the fourth transition state in the aqueous cleavage of the Zr-O bond of Zr(OSiH3)2(OH)-OSiH3 (a cluster model of a silicate of Zr) by HF2⁻, 3 further explicit waters, etchant at 1 mol/L, a path on which the metal first binds the new group; at this point: Zr-O breaks by B3LYP-D4/C-PCM → Zr-O bond distance (bond to the leaving group) 3.296 Å, abs(ν_imag) 82 1/cm
bare Ir(111), ordered monolayer of C6H6O (R-OH → RO* + ½ H2, R = phenyl), 4.49 molecules per nm², 2 per cell by optB88-vdW on rev-vdW-DF2 geometries (remark: not checked against measurements; noisy by about 0.05 eV) → Φ_bare 5.77 eV
HF-induced splitting of TaO(OH)2-OTaO(OH)2 (Ta2O5 model cluster) at its Ta–O bond under aqueous conditions, microsolvated by 4 extra waters, 1 mol/L etchant, metal binds the entering ligand first by LC-ωPBE-D3(BJ)/SMD//B3LYP-D4 (remark: this method missed its lab check; includes the metal's uptake of water; the metal may hold too few waters; forms with a further bridge, which can be much lower, were left out) → Gibbs energy change ΔG for forming the prereaction complex from the separated reactants at 25 °C -97.1 kJ mol⁻¹, Gibbs free energy of the first transition state (Ta-F bond formation and H transfer) relative to the separated reactants at 25 °C -71.0 kJ mol⁻¹, Gibbs free energy of the first intermediate (bond intact, new non-water ligand on the metal) relative to the separated reactants at 25 °C -136.6 kJ mol⁻¹, G_rel of the 2nd TS (2 H transfers, T = 25 °C, zero at isolated reactants) -74.6 kJ mol⁻¹, Gibbs free energy of the second intermediate (bond intact, new non-water ligand on the metal) relative to the separated reactants at 25 °C -113.1 kJ mol⁻¹, ΔGPC relative to isolated reactants (T = 25 °C) -105.2 kJ mol⁻¹
Ru2Al3 in I4/mmm, Be migration by the vacancy mechanism, on Ru's site, paired with a vacancy of Ru by PBEsol on r2SCAN geometries (remark: not checked against measurements) → Eb(solute–vacancy), with Eb > 0 for attraction 0.40 eV
α-cristobalite SiO2(101) with a single-silanol density of 4.9 nm⁻², band of the C-C stretch of CH bonded to two C and Hf (the lower in wavenumber of 2 such; 2 modes per cell) at the reacting site before the step O-Hf(C5H5)2Cl* + H2O → O-Hf(C5H5)2(OH)* + HCl (earlier: HfCp2Cl2 binds at O-H and loses Cl as HCl), lateral cell size 1.6 nm² by PBEsol → mean length of the bonds involved in the stretch 1.418 Å
clean Cu(111) surface, C atom (bonded to O and 2 C; one of 2 alike) of intact adsorbed 2,2,6,6-tetramethyl-3,5-heptanedione (enol), at a coverage of 0.67/nm² by RPBE ΔSCF on r2SCAN+rVV10 geometries (remark: not checked against measurements) → core-level C 1s binding-energy shift (relative to C bonded to O and 2 C in gaseous Hthd, a mean over 2 such atoms, after adding the adsorbate-free surface's work function) -1.73 eV
Si (silicon), (Au(Si)–Mn(i)) defect complex, net spin moment: 3 μB for charge +1, 4 μB for charge 0 by r²SCAN (remark: may be a broken-symmetry spin state; such values missed their lab check) → relaxation energy in charge state +1, from the equilibrium geometry of charge state 0 0.07 eV, S (q = +1, from the q = 0 geometry) 4.2, effective phonon energy ħΩ in charge state +1, along the +1/0 configuration coordinate 18 meV, relaxation energy in charge state 0, from the equilibrium geometry of charge state +1 0.06 eV, S (q = 0, from the q = +1 geometry) 3.4, effective phonon energy ħΩ in charge state 0, along the +1/0 configuration coordinate 17 meV
interstitial Si near the interface of SiO2 on Si(001) (model 3), 5.4 Å into the Si from interface 1, bonded to 4 Si at charge +2, bonded to 4 Si at charge -1 by r²SCAN (remark: one site in one model; a metastable level in HSE06; its depth differs with its charge; the same calculation in HSE06 missed its lab check) → ε(+2/+1) − E_VBM, Si 0.35 eV
hydroxylated α-Al2O3(0001), with 15.3 bridging OH per nm², band of the rock of CH3 bonded to Si (the 2nd highest in wavenumber of 3 such; 2 modes per cell) at the reacting site before the step O-SiMe3* + AlMe3 → O-AlMe2* + SiMe4 (earlier: SiMe3(NMe2) binds at O-H and loses NMe2 as HNMe2), 1.4 nm² cell by PBEsol (remark: not checked against measurements; rough, from few k-points) → IR intensity per cell summed over both in-plane directions 440 km/mol
Al3Sc (scandium trialuminide) in Pm-3m, cubic, L1_2 structure, at 8 GPa hydrostatic pressure, uniaxial tension along [100], other stresses relaxed, stress and strain measured from the pressurized state by r²SCAN (remark: past the first instability in r2SCAN) → enthalpy change ΔH at a tensile strain of 47.5% 946.7 meV per atom
SiHCl3* → SiCl3* + H* on the Si-terminated CoSi2(111) surface with 3.6 CO/nm² preadsorbed, simulation cell of 1.12 nm² in the surface plane by RPBE//rev-vdW-DF2 → ETS relative to the gas-phase reactant 1.30 eV, ΔEa,app (covered − clean), with gas-phase reference states 0.35 eV
zircon-type ZrSiO4, P(Si) center, total spin moment of 1 μB in the -2 charge state and 0 μB in the -3 charge state, with a metastable structure in the -2 charge state by HISS (remark: it has rearranged away from the named sites; one charge is never the lowest (negative U); this method missed its lab check) → triple acceptor level (-3/-2) above Ev 5.72 eV, triple acceptor level (-3/-2) below Ec 1.70 eV
CHCCHCO(ads) on Rh(100) by RPBE//rev-vdW-DF2 (remark: the same calculation in rev-vdW-DF2 missed its lab check) → adsorbate binding energy (negative = attractive) -3.11 eV, formation energy taking CH4(g), H2O(g) and H2(g) as reference states 5.70 eV
amorphous In-Ga-Zn oxide (In:Ga:Zn = 2:1:2), In atom (bonded to 6 O; 3.89 Å from the defect) at an O vacancy holding two H (charge 0; as two H on metals; the missing O was bonded to 3 In and 1 Zn; nearest metals In at 2.0 Å, Zn at 2.1 Å, In at 2.2 Å, In at 2.3 Å and Zn at 3.6 Å) by r²SCAN (remark: such values missed their lab check, which had only other elements; a learned potential made the glass) → ¹¹⁵In nuclear quadrupole coupling constant (C_Q) -312 MHz, asymmetry parameter of the nuclear quadrupole interaction 0.46
zinc-blende ZnS, (Al(Zn)–V(Zn)) defect complex, most stable configuration on the diffusion path by HSE06 (remark: not checked against measurements) → min eig(Pij), elastic dipole tensor, q = -1, EF − E_VBM = 0 (positive for expansion) -4.3 eV, elastic dipole P_mid (intermediate eigenvalue, positive for outward expansion of the crystal), charge -1, EF = VBM -4.1 eV, P1 in the -1 charge state for EF = Ev (elastic dipole principal values ordered P1 ≥ P2 ≥ P3, positive for dilatation of the crystal) -3.5 eV
F⁻(aq) with NH4⁺(aq) cleaving the Si-Si bond of Si(OH)2-Si on an edge of a ten-atom silicon cluster capped with H modelling a (100) surface, explicit solvation by 3 extra waters, 1 molar etchant in preassociated form, associative channel by ωB97M-V/SMD//B3LYP-D4 (remark: this method missed its lab check) → Eel(product complex) − Eel(separated reactants) -131.6 kJ mol⁻¹